We ran r2SCAN+rVV10 on a free-standing rutile (P42/mnm) TiO2(110) slab with 6 cation layers (2×1 cell, bare, doped with 1 Ba for Ti and 1 O vacancy per 38 Å² cell, dopants in the second cation layer) (remark: this method missed its lab check) and found that its segregation energy of Ba from the film's middle, negative if favorable is -0.721 eV per Ba.